ωB97M-V//r²SCAN+rVV10 predicts that the etch step (*O)2SiF2 + HCl(g) → (*O)SiClF2 + *OH (HCl breaking the Si-O back bond; once the site has reacted with 1 HF) on OH-covered SiO2 (101) surface (α-cristobalite model) with 4.9 (Si-O)3Si-OH groups per nm² (1.63 nm² cell) (remark: r2SCAN+rVV10 missed its lab check on barriers) has an E(TS) − E(adsorbed state) of 1.71 eV, a TS energy relative to separated reactants of 1.26 eV and an activation energy of the reverse reaction of 1.05 eV.
HSE06-D3(BJ)//r²SCAN+rVV10 predicts that the etch step (*Si)GeHF2 + HCl(g) → *SiH + GeHClF2(g) (HCl breaking the last Ge-Si back bond) on Si(111), with one H on each top Si atom (1.15 nm² cell) (remark: r2SCAN+rVV10 missed its lab check on barriers) has an E_act (adsorbed reactants → TS) of 1.83 eV, a barrier height relative to the separated reactants of 1.54 eV and a reverse barrier height measured from the adsorbed product state of 1.80 eV.
ωB97M-V//r²SCAN+rVV10 with a CCSD(T) cluster correction predicts that the reaction SnH4(g) + H* → SnH3* + H2(g) (exchange with a surface group; the two bonds swap partners) at a surface Ge atom on (110) face of germanium capped with hydrogen atoms (1.36 nm² cell) (remark: not checked against measurements) has a barrier height referenced to the adsorbed state of 2.19 eV, a transition state energy with respect to the isolated reactants of 1.97 eV and a maximum uphill energy along the full pathway through desorption, from any state to any later one of 2.19 eV.
ωB97M-V//r²SCAN+rVV10 predicts that the reaction C3H7Cl2Si* + H2O → C3H8Cl2OSi + H* at a full inhibitor layer of trichloro(propyl)silane (bound by Si(nPr)Cl3 + H* → SiC3H7Cl2* + HCl; 2.6 per nm²) on amorphous Si3N4 film surface with NH2 and NH site densities of 4.3 and 4.3 nm⁻², respectively (1.16 nm² cell) (remark: r2SCAN+rVV10 missed its lab check on layers' densities and losses; a higher saddle may lie on the way; its edge-sharing tetrahedra may be unusually reactive; one patch of a glass that a learned potential made; the slab has a lower form) has a surface reaction barrier starting from the adsorbed state of 1.29 eV and a TS energy relative to separated reactants of 0.92 eV.
r²SCAN+rVV10 predicts that the reaction MoCp2H2 → C10H11Mo* + H* (by C-H scission; MoCp2H2 = bis(cyclopentadienyl)dihydridomolybdenum) on bare Cu(111) slab (0.88 nm² cell) (remark: this method missed its lab check on barriers) has a surface reaction barrier starting from the adsorbed state of 0.70 eV and a TS energy relative to separated reactants of -0.73 eV.
RPBE//r²SCAN+rVV10 gives the reaction Si3H8(g) + H* → Si2H5* + SiH4(g) (exchange with a surface group; the molecule's Si atom gives one of its own H atoms to the leaving group, and takes the surface's) at a surface Ge atom next to Ge on H-covered Si(001)-2×1 (2.36 nm² cell) (remark: not checked against measurements) a barrier height referenced to the adsorbed state of 1.55 eV, a transition state energy with respect to the isolated reactants of 2.01 eV, an activation energy of the reverse reaction starting from the adsorbed products of 1.87 eV and a maximum uphill energy along the full pathway through desorption, from any state to any later one of 2.01 eV.
PBE0-D3(BJ) on r²SCAN+rVV10 geometries predicts that the reaction Si-O + HF → Si-F + H-O of one molecule with one Si-O bond in amorphous SiOCN with 11 at.% H (Si40O40N18C10H14 model) (at the bond with the lowest transition state found) (remark: barely checked against measurements; the glass is a bond-switching model; probably about 0.2 eV too low, to judge by coupled cluster on molecules) has a ΔE‡ relative to the molecule's lowest minimum beside the bond of 0.82 eV.
ωB97M-V//r²SCAN+rVV10 predicts that the reaction O-H* + Si(nPr)Cl3 → O-Si(nPr)Cl2* + HCl (first ligand exchange) on hydroxylated m-HfO2(-111) with 2.3 terminal and 2.3 bridging OH groups per nm² (1.31 nm² cell) (remark: r2SCAN+rVV10 missed its lab check on barriers; a lower path may exist) has an activation energy from the start of the reaction path of 0.51 eV, a transition state energy with respect to the isolated reactants of -0.05 eV, a reverse barrier height with respect to an intermediate of 1.90 eV and a maximum uphill energy along the full pathway through desorption, from any state to any later one of 0.82 eV.
optB88-vdW//r²SCAN+rVV10 predicts that the reaction RuO3(OH)* + H2 → RuHO3* + H2O on Cu2O(100) with 5.6 bridging OH per nm² (a model of copper's native oxide), carrying the product of O-H* + RuO4 → O-RuO3(OH)* (1.43 nm² cell) (remark: not checked against measurements; a higher saddle may lie on the way; a lower path may exist; a spin crossing wasn't calculated; its electronic state is in doubt; the precursor's own reaction is doubtful) has a surface reaction barrier starting from the adsorbed state of 1.45 eV and a TS energy relative to separated reactants of 1.34 eV.
rev-vdW-DF2//r²SCAN+rVV10 predicts that the reaction APTES → Si(OEt)2(C3H8N)* + OEt* (APTES = (3-aminopropyl)triethoxysilane) on bare TiN(100) (1.16 nm² cell) (remark: r2SCAN+rVV10 missed its lab check on barriers; crowded by its periodic images) has a surface reaction barrier starting from the adsorbed state of 0.78 eV and a TS energy relative to separated reactants of -1.74 eV.